compound & symmetry & system & method & remark & result & measured \\
\hline
rhombohedral Al3 N8 V3 & R-3m, #166 & -1.5% equibiaxial strain in (0001) & GGA-PBE & - & strain normal to the (0001) plane 1.252 % & - \\
rhombohedral Al1 Cr1 O3 & R3c, #161 & - & PBE+U & - & net moment 0.60 μB per atom & - \\
orthorhombic Au1 Co1 In2 & Cmmm, #65 & +3% equibiaxial strain in (100) & PET-OMat-S (machine-learned potential) & - & energy relative to the unstrained cell 11.94 meV/atom; mean in-plane stress, positive in tension 3.166 GPa & - \\
SnSiGe2 & I-42d & +2% uniaxial strain along [001] & PET-MAD-S 1.6 (machine-learned potential) & without LO-TO splitting & top optical phonon 379 cm⁻¹ & - \\
rhombohedral Fe1 Ni1 O6 Ti2 & R3, #146 & -2% equibiaxial strain in (0001) & GGA-PBE & - & volume 10.2 Å³ per atom & - \\
tetragonal Hf1 O2 Pb1 S1 & P4/mmm, #123 & at p = 15 GPa & GGA-PBE & - & change in volume -10.05 % & - \\
LaInPb & I41md & - & LDA & - & density of states within about 0.2 eV of the Fermi level 0.632 states/eV per atom & - \\
rhombohedral ordered NaCl$_{0.5}$Br$_{0.5}$ & R-3m, #166 & +2% equibiaxial strain in (10-10) & GGA-PBE & - & energy relative to the unstrained cell 1.900 meV/atom; mean in-plane stress, positive in tension 0.763 GPa & - \\
rhombohedral BaTiO3 & R3m & - & GGA-PBEsol & doubtful: it includes the strain energy of another functional's geometry & energy relative to the P4mm structure -1.05 meV/atom & - \\
hexagonal F1 P1 W1 & P-6m2, #187 & - & LDA & - & density of states within about 0.2 eV of the Fermi level 0.948 states/eV per atom & - \\
CdZnTe2 & P3m1 & - & GGA-PBEsol & - & elastic constant C33 86.89 GPa; elastic constant C44 14.70 GPa; Poisson's ratio (Hill average) 0.326; longitudinal speed of sound in a polycrystal 3.424 km/s; transverse speed of sound in a polycrystal 1.739 km/s; elastic Debye temperature 184.7 K & - \\
trigonal lanthanum lutetium oxide & P3m1, #156 & - & MACE-MPA-0+D3(BJ) (machine-learned potential) & - & elastic constant C11 181.8 GPa; elastic constant C12 159.7 GPa; elastic constant C13 85.82 GPa; elastic constant C33 169.9 GPa; elastic constant C44 60.08 GPa & - \\
monoclinic In3 Li5 O4 & C2/m, #12 & at p = 5 GPa & GGA-PBE & - & lattice constant a 8.732 Å; lattice constant b 5.752 Å; lattice constant c 5.765 Å; density 5.083 g/cm³; mean distance to the nearest neighbour 2.049 Å; mean distance from the Li site to its 2 nearest neighbours 1.982 Å & - \\
monoclinic Al1 Mo4 W3 & P2, #3 & [010], [100] shear strain component = +3.6% & rVV10 & - & theoretical band gap 0.00 eV & - \\
rhombohedral Al1 As6 Ga5 & R3, #146 & - & PET-MAD-S 1.6 (machine-learned potential) & - & volume 22.9 Å³ per atom & - \\
double perovskite cesium sodium yttrium fluoride & - & - & HSE06@PBE & - & theoretical smallest direct gap 9.036 eV & - \\
strontiofluorite (strontium fluoride) & - & - & GGA-PBE & - & lowest optical phonon at the zone centre (negative if imaginary) 199.0 cm⁻¹; mean electronic relative permittivity 2.217; long-wavelength refractive index (mean over directions) 1.489; birefringence (extraordinary less ordinary index) 0.000 & electronic permittivity = 2.08 (square of refractive index, labelled sodium D line), refractive index = 1.5 (at 200 nm) \\
orthorhombic Be1 Pb1 S1 Se1 & Pmm2, #25 & - & GGA-PBEsol & doubtful & density of states within about 0.2 eV of the Fermi level 0.070 states/eV per atom & - \\
zinc blende germanium carbide & F-43m, #216 & - & GLLB-SC & - & theoretical smallest direct gap 4.113 eV & - \\
cubic perovskite lead metastannate & Pm-3m, #221 & - & GGA-PBE & - & shear modulus (Hill average) 79.70 GPa; Young's modulus (Hill average) 202.2 GPa; elastic constant C11 260.1 GPa; elastic constant C12 88.37 GPa; elastic constant C44 75.84 GPa & - \\
monoclinic O8 Pt3 Rh1 & P2/m, #10 & - & MACE-MPA-0 (machine-learned potential) & - & volume 11.1 Å³ per atom & - \\
trigonal ordered CdS$_{0.75}$Se$_{0.25}$ & P3m1, #156 & - & GGA-PBEsol & doubtful & static permittivity 10.6 & - \\
TaSn4S9Se & P3m1 & - & LDA & - & energy of formation -0.60 eV per atom & - \\
HfZr2TiN4 & Cmme & - & LDA & doubtful: it includes the strain energy of another functional's geometry & energy relative to the I4/mmm order -8.950 meV/atom & - \\
tetragonal Nd2 O2 Sb1 & I4/mmm, #139 & +1% equibiaxial strain in (110) & PET-OMat-S (machine-learned potential) & - & volume 22.4 Å³ per atom & - \\
diamond cubic silicon & Fd-3m, #227 & - & BLYP & - & theoretical smallest direct gap 2.458 eV & smallest direct gap = 3.45 eV (low temperature) \\
orthorhombic B4 Ge1 Zn1 & Pmmm, #47 & - & SevenNet-0 (machine-learned potential) & doubtful: it relaxed to a cell whose proportions differ from the given one's by over 8%; without LO-TO splitting & top optical phonon 1011 cm⁻¹ & - \\
Pt2Ni2GeSi3 & Pm & - & PET-OMat-S (machine-learned potential) & - & energy of formation -0.50 eV per atom & - \\
hexagonal ordered AlAs$_{0.5}$P$_{0.5}$ & P-6m2, #187 & - & LDA & doubtful: it includes the strain energy of another functional's geometry & energy of formation 0.04 eV per atom & - \\
orthorhombic Mo1 Re1 Se4 & Pmma, #51 & at p = 2 GPa & r²SCAN+rVV10 & - & density of states within about 0.4 eV of the Fermi level 0.379 states/eV per atom & - \\
tetragonal Hf1 O6 Sr2 Zr1 & P4/mmm, #123 & at p = 4 GPa & GGA-PBEsol & - & theoretical band gap 3.46 eV & - \\
monoclinic Al1 As6 In5 & Cm, #8 & +1.5% uniaxial strain parallel to [100] & GGA-PBE & - & volume 28.7 Å³ per atom & - \\